{"formula": "a-InGaZnO4 (low density, 5.53 g/cc)", "case": "Zn atom (bonded to 4 O; 4.00 Å from the defect) at interstitial H (charge -1; as H on metal; nearest metals Zn at 1.6 Å, In at 2.0 Å, Zn at 3.2 Å, Zn at 3.3 Å and In at 3.7 Å)", "xc": "r2SCAN", "remark": "such values missed their lab check; a learned potential made the glass; usually not the lowest form at this charge", "⁶⁷Zn C_Q [MHz]": -10.3, "asymmetry parameter of the nuclear quadrupole interaction": 0.67}
{"formula": "alpha-quartz SiO2", "sg": "P3221, no. 154", "case": "oxygen-site carbon complexed with copper at an interstitial site, charge -1, atom: C with 3 Si at 1.75 Å, part of the defect", "xc": "HSE06 ΔSCF on r²SCAN geometries", "remark": "such values missed their lab check", "C 1s core-level shift with respect to C_Si in the 0 charge state [eV]": -11.55}
{"formula": "clean strained-Si (001) surface (2×1, −3.0% in-plane strain)", "case": "reaction PH3(g) → PH2* + H* (dissociative adsorption) at the two atoms of one dimer (bare Si and bare Si), 2.22 nm² cell", "xc": "RPBE//r²SCAN+rVV10", "remark": "not checked against measurements", "binding energy before reaction (negative if bound) [eV]": -0.68, "reaction energy with the separated reactants as the zero of energy, to the product [eV]": -1.65}
{"formula": "a free-standing (011) film of 8 cation layers cut from polar orthorhombic (Pca21) HfO2", "case": "polar axis c, at +1.5% biaxial strain, bare", "xc": "r²SCAN+rVV10", "remark": "not checked against measurements; includes the effect of the field from its faces' net charge; it may have no barrier to the lower form; only metastable", "surface excess stress per side of the slab, parallel to the 5.30 Å cell axis (negative if compressive) [N/m]": -3.03, "excess in-plane normal force per unit width per face perpendicular to the 5.30 Å cell edge (positive in tension) [N/m]": 2.20, "magnitude of the excess shear stress per face along the 5.30 Å cell edge [N/m]": 2.28}